α-cristobalite SiO2(101) with 4.9 single silanols per nm², band of the bend of OH bonded to Hf and Si (one mode per cell) at the reacting site after the step Hf-O-H* + Ti(OMe)4 → Hf-O-Ti(OMe)3* + MeOH (earlier: HfCl4 binds at O-H and loses Cl as HCl, then H2O replaces the grafted group's Cl with OH, releasing HCl (three times)), 1.6 nm² cell by DFT-PBEsol (remark: not checked against measurements; the product may have lower forms; rough, from few k-points) -> infrared intensity (per cell, summed over both in-plane directions) 240 km/mol